Calculated properties

At the rev-vdW-DF2 level, Pt(CH₂CHCH₂)₂ adsorbed on Si-terminated PtSi(011) (axes b < a < c) with 15.8 Si per nm² adsorbed beforehand (surface cell area 1.58 nm²) (remark: this method missed its lab check on clean surfaces; the surface itself rearranges; the search may have missed a lower arrangement of the layer) shows a surface binding energy of the adsorbate, Eb (negative if bound) of -2.95 eV.
At the HSE06-D3//r2SCAN+rVV10 level, PH₃/Ge(100)-(2×1) with SH and H on opposite ends of each dimer and every SH on the same side of the row (molecularly adsorbed at 0.78 per nm²) (remark: not checked against measurements) shows an adsorption energy, negative when adsorption is favourable of -0.31 eV.
According to optB88-vdW//rev-vdW-DF2, AlH(CH₃)₂* on Cl-precovered Al-terminated γ-TiAl(110) (8.8 Cl per nm²) (surface cell area 1.37 nm²) (remark: the same calculation in rev-vdW-DF2 missed its lab check on clean surfaces; the surface itself rearranges; the layer rearranges into a lower form than its reference; it may split as it lands; the layer has a lower arrangement that the search missed; the search may have missed a lower arrangement of the layer; may include a further rebuilding of the surface; the layer is metastable) has a surface binding energy of the adsorbate, Eb (negative if bound) of -1.59 eV.
At the r2SCAN+rVV10//rev-vdW-DF2 level, CH₃N(CH₃)CH₂C(CH₃)O adsorbed on Al/Cu-terminated η2-CuAl(001) (axes b < c < a) (remark: the same calculation in rev-vdW-DF2 missed its lab check) shows a surface binding energy of the adsorbate, Eb (negative if bound) of -2.95 eV and a reaction energy of formation from gaseous CH₄, H₂O, NH₃ and H₂ of 3.16 eV.
According to optB88-vdW//rev-vdW-DF2, N₂ on the Al/Cu-terminated (101) facet of the θ phase of CuAl₂ (remark: the same calculation in rev-vdW-DF2 missed its lab check) has a surface binding energy of the adsorbate, Eb (negative if bound) of -0.12 eV and an energy of formation from NH₃(g) and H₂(g) of 1.43 eV.
At the RPBE//rev-vdW-DF2 level, AlCl₃ on Al/Rh-terminated RhAl(110) with 15.8 preadsorbed Rh atoms per nm² (surface cell area 1.01 nm²) (remark: the same calculation in rev-vdW-DF2 missed its lab check on clean surfaces; an adsorbed state may be short-lived) shows a surface binding energy of the adsorbate, Eb (negative if bound) of -1.07 eV.
At the r2SCAN+rVV10//rev-vdW-DF2 level, Mo((CH3)3CN)2(N(CH3)2)2 adsorbed on Mo(321) precovered with 5.4 CH3 per nm² (surface cell area 1.67 nm²) (remark: the same calculation in rev-vdW-DF2 missed its lab check on clean surfaces; the layer rearranges into a higher form than its reference, and a lower one may exist; an adsorbed state may be short-lived; the search may have missed a lower arrangement of the layer) shows a surface binding energy of the adsorbate, Eb (negative if bound) of -2.29 eV and a change in adsorption energy relative to the clean surface (positive = weaker binding) of 3.02 eV.
At the rev-vdW-DF2 level, AlCl₃ on Al-terminated Al₃Ta(110) with 15.1 F atoms per nm² preadsorbed (surface cell area 1.4 nm²) (remark: this method missed its lab check on clean surfaces; the surface itself rearranges; the layer rearranges into a lower form than its reference; it may split as it lands; the search may have missed a lower arrangement of the layer; may include a further rebuilding of the surface) shows a surface binding energy of the adsorbate, Eb (negative if bound) of -1.44 eV.
According to HSE06-D3//r2SCAN+rVV10, Ta(NtBu)(NEt2)3 adsorbed on fluorinated bixbyite Y2O3(111), with 3.1 bridging F per nm² (molecularly adsorbed at 0.52 per nm²) (remark: not checked against measurements; a bond of the surface opens) has an adsorption energy, negative when adsorption is favourable of -2.13 eV.
At the rev-vdW-DF2 level, SiCl₄ on Si-terminated Mo₃Si(110) with 16.3 O atoms per nm² preadsorbed (surface cell area 1.35 nm²) (remark: this method missed its lab check on clean surfaces; the surface itself rearranges; the layer rearranges into a lower form than its reference; the search may have missed a lower arrangement of the layer; may include a further rebuilding of the surface) shows a surface binding energy of the adsorbate, Eb (negative if bound) of -0.42 eV and a change in adsorption energy relative to the clean surface (positive = weaker binding) of 0.01 eV.
At the optB88-vdW//rev-vdW-DF2 level, Al(N(CH3)2)3 adsorbed on Al/Ni-terminated NiAl(110) precovered with 21.9 Ni per nm² (surface cell area 1.64 nm²) (remark: the same calculation in rev-vdW-DF2 missed its lab check on clean surfaces; the program warned about an electronic state) shows a surface binding energy of the adsorbate, Eb (negative if bound) of -3.68 eV and a change in adsorption energy relative to the clean surface (positive = weaker binding) of -0.99 eV.
At the RPBE//rev-vdW-DF2 level, HF adsorbed on the silicon-terminated (112) face of tetragonal MoSi₂ already covered with 9.7 fluorine atoms per square nanometer (surface cell area 1.24 nm²) (remark: the same calculation in rev-vdW-DF2 missed its lab check on clean surfaces; the surface itself rearranges; may include a further rebuilding of the surface) shows a surface binding energy of the adsorbate, Eb (negative if bound) of -0.07 eV and a change in adsorption energy relative to the clean surface (positive = weaker binding) of 0.02 eV.
At the r2SCAN+rVV10 level, Ti(N(CH3)2)4 on a clean Ta(110) slab (molecularly adsorbed at 0.81 per nm²) (remark: this method missed its lab check) shows an adsorption energy, negative when adsorption is favourable of -3.43 eV.
According to r2SCAN+rVV10, InMe3 adsorbed on AlN(10-10), with one NH2 on each top Al and one H on each top N (molecularly adsorbed at 1.08 per nm²) (remark: not checked against measurements) has an adsorption energy, negative when adsorption is favourable of -1.07 eV.
According to HSE06-D3//r2SCAN+rVV10, CF₂/α-cristobalite SiO₂(101) with 4.9 NH₂ nm⁻² (molecularly adsorbed at 0.61 per nm²) (remark: not checked against measurements; the surface is metastable, as it has a lower form; at best metastable, as a reacted form is lower in r2SCAN+rVV10) has an adsorption energy, negative when adsorption is favourable of -0.58 eV.
At the optB88-vdW//rev-vdW-DF2 level, Rh(EtCp)(cod) adsorbed on Rh(111) precovered with 10.2 H per nm² (1.57 nm² cell, cod: 1,5-cyclooctadiene) (remark: the same calculation in rev-vdW-DF2 missed its lab check on clean surfaces) shows a surface binding energy of the adsorbate, Eb (negative if bound) of -1.50 eV and a change in adsorption energy relative to the clean surface (positive = weaker binding) of 0.13 eV.
According to rev-vdW-DF2//r2SCAN+rVV10, WCl₅ adsorbed on chlorinated m-HfO₂(-111) (2.3 nm⁻² terminal Cl, 6.9 nm⁻² bridging Cl) (molecularly adsorbed at 0.76 per nm²) (remark: not checked against measurements) has an adsorption energy, negative when adsorption is favourable of -0.54 eV.
According to r2SCAN+rVV10, SiH3(NiPr2) adsorbed on bare GaN(10-10) (coverage 1.01 per nm², intact) (remark: not checked against measurements; at best metastable, as a reacted form is lower in r2SCAN+rVV10) has an adsorption energy, negative when adsorption is favourable of -1.38 eV.
At the rev-vdW-DF2 level, Al(CH₃)₃ on Al/Co-terminated CoAl(110) with 6.6 preadsorbed Cl atoms/nm² (surface cell area 0.91 nm²) (remark: this method missed its lab check on clean surfaces) shows a surface binding energy of the adsorbate, Eb (negative if bound) of -0.48 eV.
At the rev-vdW-DF2//r2SCAN+rVV10 level, SiHCl₃/bixbyite-In₂O₃(111) (clean surface) (molecularly adsorbed at 0.56 per nm²) (remark: not checked against measurements; at best metastable, as a reacted form is lower in r2SCAN+rVV10) shows an adsorption energy, negative when adsorption is favourable of -1.07 eV.
According to rev-vdW-DF2, RuH₂(PF₃)₄ on Al/Ru-terminated RuAl(110) (remark: this method missed its lab check; a pose with a barely broken bond is lower; some starts fell apart, so it may be short-lived) has a surface binding energy of the adsorbate, Eb (negative if bound) of -1.18 eV and an E_form using solid Ru and HF, PH₃ and H₂ gases as references of -8.91 eV.
According to rev-vdW-DF2//r2SCAN+rVV10, Zr(NEtMe)4 adsorbed on hydroxylated β-Ga2O3(010), with 5.8 terminal OH and 5.8 bridging OH per nm² (molecularly adsorbed at 0.49 per nm²) (remark: not checked against measurements; at best metastable, as a reacted form is lower in r2SCAN+rVV10) has an adsorption energy, negative when adsorption is favourable of -1.37 eV.
According to r2SCAN+rVV10, CO adsorbed on bare diamond(100), with symmetric dimers (2×1) (coverage 0.99 per nm², intact) (remark: this method missed its lab check; a lower magnetic state wasn't used) has an adsorption energy, negative when adsorption is favourable of -1.49 eV.
At the HSE06-D3//r2SCAN+rVV10 level, CH₄ adsorbate on fluorinated hexagonal La₂O₃(0001), σ(F) = 15.0 nm⁻² (molecularly adsorbed at 0.83 per nm²) (remark: not checked against measurements; one of several forms of this termination; the surface is metastable, as it has a lower form) shows an adsorption energy, negative when adsorption is favourable of -0.22 eV.